Computed values

According to r²SCAN, a Ga atom (with a share of the trapped electrons; neighbours O at 1.87, 1.90 and 1.93 Å; nearest metal Ga at 2.71 Å; 1.58 Å from the defect) at an O vacancy (charge 0; the missing O was bonded to 2 Ga and 1 Zn; nearest metals Ga at 1.2 Å, Ga at 1.6 Å, Zn at 2.1 Å, Zn at 2.8 Å and Ga at 3.2 Å) in amorphous Ga-Zn-O with Ga:Zn = 1:1 (remark: not checked against measurements; a learned potential made the glass; with the core hole its sign may differ) has a Ga 1s binding energy shift in the initial-state approximation, relative to the Ga mean in the pristine film of 0.26 eV and an initial-state Ga 1s core-level binding energy shift relative to the same atom in the defect-free structure of 0.13 eV.
According to r²SCAN, a Ga atom (bonded to 4 O; 3.76 Å from the defect) at interstitial H (charge -1; as H on metal; nearest metals Ga at 1.7 Å, In at 2.1 Å, Ga at 2.5 Å, Ga at 3.1 Å and Ga at 3.4 Å) in amorphous In-Ga oxide (In:Ga = 1:2) (remark: not checked against measurements; a learned potential made the glass; usually not the lowest form at this charge; without the cell's charged background, about 0.2 eV higher per unit of positive charge; with the core hole its sign may differ) has a Ga 1s binding energy shift in the initial-state approximation, relative to the Ga mean in the pristine film of 0.14 eV and an initial-state Ga 1s core-level binding energy shift relative to the same atom in the defect-free structure of -0.03 eV.
According to r²SCAN, a Ga atom (bonded to 4 O; 3.34 Å from the defect) at an O vacancy (charge 0; the missing O was bonded to 2 Ga and 1 Zn; nearest metals Ga at 1.5 Å, Ga at 1.5 Å, Zn at 2.3 Å, Ga at 2.9 Å and Ga at 3.3 Å) in amorphous Ga-Zn-O with Ga:Zn = 2:1 (remark: not checked against measurements; a learned potential made the glass; with the core hole its sign may differ) has a Ga 1s binding energy shift in the initial-state approximation, relative to the Ga mean in the pristine film of 0.16 eV and an initial-state Ga 1s core-level binding energy shift relative to the same atom in the defect-free structure of 0.01 eV.
At the r²SCAN level, a Ga atom (neighbours O at 1.86, 1.91, 2.06 and 2.12 Å; H at 1.58 Å; nearest metal Ga at 3.17 Å; 1.58 Å from the defect) at an O vacancy holding one H (charge -1; as H on metal; the missing O was bonded to 3 Ga; nearest metals Ga at 1.6 Å, Ga at 1.8 Å, Ga at 2.5 Å, Ga at 3.4 Å and Ga at 3.6 Å) in amorphous In-Ga-O with In:Ga = 1:5 (remark: not checked against measurements; a learned potential made the glass; metals trap two of the electrons, and in HSE06 such forms are almost never as stable as charge +1; without the cell's charged background, about 0.2 eV higher per unit of positive charge; with the core hole its sign may differ) shows a Ga 1s binding energy shift in the initial-state approximation, relative to the Ga mean in the pristine film of 0.33 eV and an initial-state Ga 1s core-level binding energy shift relative to the same atom in the defect-free structure of -0.04 eV.
At the r²SCAN level, a Ga atom (bonded to 4 O; 2.67 Å from the defect) at an O vacancy (charge 0; the missing O was bonded to 2 Ga; nearest metals Ga at 1.4 Å, Ga at 1.6 Å, Ga at 2.7 Å, Ga at 3.6 Å and Ga at 3.6 Å) in amorphous Ga2O3 (remark: not checked against measurements; a learned potential made the glass; with the core hole its sign may differ) shows a Ga 1s binding energy shift in the initial-state approximation, relative to the Ga mean in the pristine film of 0.31 eV and an initial-state Ga 1s core-level binding energy shift relative to the same atom in the defect-free structure of 0.17 eV.
According to r²SCAN, a Ga atom (bonded to 4 O; 3.64 Å from the defect) at interstitial H (charge +1; as a hydroxyl; nearest metals Zn at 2.5 Å, Ga at 2.5 Å, Zn at 2.6 Å, Zn at 2.9 Å and Zn at 3.1 Å) in amorphous Ga-Zn oxide (Ga:Zn = 1:2) (remark: not checked against measurements; a learned potential made the glass; without the cell's charged background, about 0.2 eV higher per unit of positive charge; with the core hole its sign may differ) has a Ga 1s binding energy shift in the initial-state approximation, relative to the Ga mean in the pristine film of -0.55 eV and an initial-state Ga 1s core-level binding energy shift relative to the same atom in the defect-free structure of 0.06 eV.
According to r²SCAN, a Ga atom (bonded to 4 O; 2.57 Å from the defect) at interstitial H (charge -1; as a hydroxyl; nearest metals Ga at 2.4 Å, Ga at 2.5 Å, Ga at 2.6 Å, Ga at 2.6 Å and Ga at 2.9 Å) in amorphous Ga-Zn-O with Ga:Zn = 5:1 (remark: not checked against measurements; a learned potential made the glass; metals trap two of the electrons; includes a lasting rearrangement of the glass; without the cell's charged background, about 0.2 eV higher per unit of positive charge; with the core hole its sign may differ) has a Ga 1s binding energy shift in the initial-state approximation, relative to the Ga mean in the pristine film of -0.03 eV and an initial-state Ga 1s core-level binding energy shift relative to the same atom in the defect-free structure of 0.31 eV.
According to r²SCAN, a Ga atom (bonded to 4 O; to 5 O without the defect; 2.50 Å from the defect) at interstitial H (charge -1; as a hydroxyl; nearest metals Ga at 2.5 Å, Ga at 2.5 Å, Ga at 2.7 Å, Ga at 2.9 Å and Zn at 2.9 Å) in a-InGaZnO (In:Ga:Zn = 1:4:1) (remark: not checked against measurements; a learned potential made the glass; metals trap two of the electrons, and in HSE06 such forms are almost never as stable as charge +1; includes a lasting rearrangement of the glass; without the cell's charged background, about 0.2 eV higher per unit of positive charge; with the core hole its sign may differ) has a Ga 1s binding energy shift in the initial-state approximation, relative to the Ga mean in the pristine film of 0.07 eV and an initial-state Ga 1s core-level binding energy shift relative to the same atom in the defect-free structure of 0.10 eV.
According to r²SCAN, a Ga atom (bonded to 4 O; 3.30 Å from the defect) at an O vacancy with one H 3.4 Å away (charge -1; as H on metal; the missing O was bonded to 1 Ga and 2 Zn; the metals nearest to the vacant site are Zn at 1.6 Å, Zn at 1.7 Å, Zn at 2.1 Å, Zn at 2.2 Å and Zn at 3.3 Å) in a-InGaZnO (In:Ga:Zn = 1:1:4) (remark: not checked against measurements; a learned potential made the glass; it may ionize in a larger cell; metals trap two of the electrons, and in HSE06 such forms are almost never as stable as charge +1; includes a lasting rearrangement of the glass; without the cell's charged background, about 0.2 eV higher per unit of positive charge; with the core hole its sign may differ) has a Ga 1s binding energy shift in the initial-state approximation, relative to the Ga mean in the pristine film of -0.06 eV and an initial-state Ga 1s core-level binding energy shift relative to the same atom in the defect-free structure of 0.00 eV.
According to r²SCAN, a Ga atom (bonded to 4 O; 3.81 Å from the defect) at interstitial H (charge -1; as H on metal; nearest metals Zn at 1.7 Å, Zn at 1.8 Å, Ga at 3.1 Å, Zn at 3.1 Å and Ga at 3.2 Å) in a-InGaZnO (In:Ga:Zn = 3:2:1) (remark: not checked against measurements; a learned potential made the glass; usually not the lowest form at this charge; without the cell's charged background, about 0.2 eV higher per unit of positive charge; with the core hole its sign may differ) has a Ga 1s binding energy shift in the initial-state approximation, relative to the Ga mean in the pristine film of -0.42 eV and an initial-state Ga 1s core-level binding energy shift relative to the same atom in the defect-free structure of -0.18 eV.
At the r²SCAN level, a Ga atom (bonded to 5 O; to 6 O without the defect; 1.90 Å from the defect) at an O vacancy (charge 0; the missing O was bonded to 2 In and 1 Ga; nearest metals In at 1.7 Å, Ga at 1.9 Å, In at 2.4 Å, In at 3.4 Å and In at 3.4 Å) in amorphous In-Ga-O with In:Ga = 2:1 (remark: not checked against measurements; a learned potential made the glass; it may ionize in a larger cell; with the core hole its sign may differ) shows a Ga 1s binding energy shift in the initial-state approximation, relative to the Ga mean in the pristine film of -0.15 eV and an initial-state Ga 1s core-level binding energy shift relative to the same atom in the defect-free structure of 0.55 eV.
According to r²SCAN, a Ga atom (bonded to 4 O; 3.96 Å from the defect) at interstitial H (charge -1; as H on metal; nearest metals Zn at 1.6 Å, Ga at 1.7 Å, Ga at 3.2 Å, Ga at 3.5 Å and Zn at 3.6 Å) in a-InGaZnO (In:Ga:Zn = 2:3:1) (remark: not checked against measurements; a learned potential made the glass; usually not the lowest form at this charge; without the cell's charged background, about 0.2 eV higher per unit of positive charge; with the core hole its sign may differ) has a Ga 1s binding energy shift in the initial-state approximation, relative to the Ga mean in the pristine film of 0.36 eV and an initial-state Ga 1s core-level binding energy shift relative to the same atom in the defect-free structure of 0.27 eV.
According to r²SCAN, a Ga atom (bonded to 5 O; 2.56 Å from the defect) at interstitial H (charge +1; as a hydroxyl; nearest metals Zn at 2.3 Å, In at 2.4 Å, Ga at 2.6 Å, In at 2.6 Å and Ga at 2.8 Å) in a-InGaZnO (In:Ga:Zn = 1:2:1) (remark: not checked against measurements; a learned potential made the glass; without the cell's charged background, about 0.2 eV higher per unit of positive charge; with the core hole its sign may differ) has a Ga 1s binding energy shift in the initial-state approximation, relative to the Ga mean in the pristine film of 0.22 eV and an initial-state Ga 1s core-level binding energy shift relative to the same atom in the defect-free structure of 0.13 eV.
According to r²SCAN, a Ga atom (bonded to 5 O; 3.70 Å from the defect) at interstitial H (charge -1; as a hydroxyl; nearest metals In at 2.5 Å, In at 2.5 Å, Zn at 2.5 Å, In at 2.8 Å and In at 3.0 Å) in a-InGaZnO (In:Ga:Zn = 4:1:1) (remark: not checked against measurements; a learned potential made the glass; metals trap two of the electrons, and in HSE06 such forms are almost never as stable as charge +1; includes a lasting rearrangement of the glass; without the cell's charged background, about 0.2 eV higher per unit of positive charge; with the core hole its sign may differ) has a Ga 1s binding energy shift in the initial-state approximation, relative to the Ga mean in the pristine film of -0.16 eV and an initial-state Ga 1s core-level binding energy shift relative to the same atom in the defect-free structure of 0.12 eV.
According to r²SCAN, a Ga atom (bonded to 4 O; 3.21 Å from the defect) at an O vacancy with one H 2.2 Å away (charge -1; as H on metal; the missing O was bonded to 3 Ga; the metals nearest to the vacant site are Ga at 1.6 Å, Ga at 1.6 Å, Ga at 2.5 Å, Ga at 3.2 Å and Ga at 3.3 Å) in amorphous In-Ga-Zn oxide (In:Ga:Zn = 1:3:2) (remark: not checked against measurements; a learned potential made the glass; metals trap two of the electrons, and in HSE06 such forms are almost never as stable as charge +1; without the cell's charged background, about 0.2 eV higher per unit of positive charge; with the core hole its sign may differ) has a Ga 1s binding energy shift in the initial-state approximation, relative to the Ga mean in the pristine film of -0.14 eV and an initial-state Ga 1s core-level binding energy shift relative to the same atom in the defect-free structure of -0.12 eV.
According to r²SCAN, a Ga atom (bonded to 4 O; 3.79 Å from the defect) at interstitial H (charge -1; as a hydroxyl; nearest metals Zn at 2.3 Å, Zn at 2.4 Å, Ga at 2.6 Å, Zn at 2.6 Å and In at 3.0 Å) in a-InGaZnO (In:Ga:Zn = 1:3:6) (remark: not checked against measurements; a learned potential made the glass; metals trap two of the electrons, and in HSE06 such forms are almost never as stable as charge +1; includes a lasting rearrangement of the glass; without the cell's charged background, about 0.2 eV higher per unit of positive charge; with the core hole its sign may differ) has a Ga 1s binding energy shift in the initial-state approximation, relative to the Ga mean in the pristine film of -0.04 eV and an initial-state Ga 1s core-level binding energy shift relative to the same atom in the defect-free structure of -0.11 eV.